We ran PBE on C3 Cr1 Mo1 Ta1 in No. 156 (biaxial ε_∥ = -1%, (0001) plane) and found that its V/N is 10 Å^3/atom.
We ran PBEsol on cubic SrZrO3 in No. 221 (remark: doubtful) and found that its hole effective mass m_h* harmonically averaged over directions is 1.238 m_0.
When Ga2 Hg1 S4 in No. 40 (biaxial ε_∥ = -1.2%, (001) plane) is calculated with HSE06@PBE, the computed minimum direct band gap is 1.630 eV. In the lab, unstrained Ga2 Hg1 S4 (thiogallate, I-4) shows a smallest direct gap of 2.84 eV (300 K, optical).
When Ag4 Ca1 Cd2 Sn1 in No. 166 is calculated with PET-OMAD-S (machine-learned potential), the lowest ω_opt(Γ) (< 0 if imaginary) is 31.30 1/cm.
We ran HSE06@PBE on SnSi5C6 in C2 (at 15 GPa) and found that its computed minimum direct band gap is 2.347 eV.
When an isolated sheet of Ga2 Se1 Te1 (biaxially strained in plane by +2%) is calculated with revPBE, the lowest ω_opt(Γ) (< 0 if imaginary) is 44.70 1/cm.
We ran PET-OMat-S (machine-learned potential) on N2 Ta1 Ti1 in No. 44 and found that its lowest ω_opt(Γ) (< 0 if imaginary) is 248.0 1/cm.
We ran r2SCAN+D3(BJ) on Mo3 S8 W1 in No. 44 (+2% (010) biaxial strain, out-of-plane dimension fixed) and found that its mean nearest-neighbour (NN) spacing is 2.415 Å, its shortest S–neighbor distance in the first coordination shell is 2.410 Å and its maximum distance from S to its first-shell neighbors is 2.426 Å.
We ran PET-MAD-S 1.6 (machine-learned potential) on marcasite-type OsAs2 and found that its E_f is -0.3 eV per atom.
We ran PBE+D3 on Na2 O1 in No. 224 and found that its lowest ω_opt(Γ) (< 0 if imaginary) is -62.09 1/cm.
When Nb1 P1 in No. 187 (+1.5% (0001) biaxial strain, out-of-plane dimension fixed) is calculated with PBE, the density of states within about 0.2 eV of the Fermi energy is 0.277 states/eV per atom, the ⟨v_F⟩ is 3.105 10⁵ m/s, the ΔE vs. the undeformed cell is 8.197 meV/atom and the mean in-plane normal stress in the tension-positive convention is 5.150 GPa.
We ran r2SCAN on In2 O3 in No. 115 and found that its density of states within about 0.2 eV of the Fermi energy is 0.193 states/eV per atom.
We ran MACE-MPA-0 (machine-learned potential) on C1 Si7 in No. 146 (-0.5% [11-20] uniaxial strain) and found that its ΔE vs. the undeformed cell is 0.093 meV/atom and its uniaxial normal stress (compression negative) is -0.374 GPa.
When zinc-blende SiSn is calculated with revTPSS, the computed band gap is 0.5 eV.
We ran PBE on Al1 Cu1 Mo2 O8 in No. 3 and found that its E_f is -2.0 eV per atom.
When Cu1 In4 Ni6 Pd1 in No. 25 is calculated with r2SCAN, the density of states within about 0.4 eV of the Fermi energy is 0.649 states/eV per atom.
We ran LDA on K3 P1 in No. 194 and found that its V/N is 32 Å^3/atom.
When Li1 Mn1 O4 P1 in No. 43 is calculated with PW91 (remark: not the ground state), the magnetization M is 0.7 μB/atom.
When wurtzite CdSe in No. 186 is calculated with PBEsol, the θ_D^el is 180.7 K. When CdSe (P63mc) is measured, the Debye temperature is 181.7 K (at 0 K).
We ran PBEsol on Ge2 Hf1 O8 Sn1 in No. 35 (biaxial ε_∥ = +2.25%, (001) plane) and found that its lowest ω_opt(Γ) (< 0 if imaginary) is 104.7 1/cm, its mean high-frequency relative permittivity is 4.684 and its orientationally averaged refractive index in the long-wavelength limit is 2.164.
When Na in P63/mmc is calculated with MACE-MPA-0 (machine-learned potential), the energy relative to bcc is -1.57 meV/atom.
When Bi1 I1 Sb1 in No. 8 is calculated with PBE+D3(BJ), the theoretical density is 7.316 g/cc, the mean nearest-neighbour (NN) spacing is 2.951 Å, the unit cell dimension a is 19.68 Å, the unit-cell edge length b is 4.276 Å, the cell length c is 13.05 Å and the β (conventional cell) is 130.8 °.
When an isolated sheet of Ge1 S1 Se7 Sn3 (biaxially strained in plane by +1%) is calculated with PBEsol (remark: doubtful), the effective mass of electrons is 0.35 m_0.
When Li5 O5 Ta1 in No. 12 (-0.8% [100] uniaxial strain) is calculated with PBE, the computed minimum direct band gap is 3.847 eV.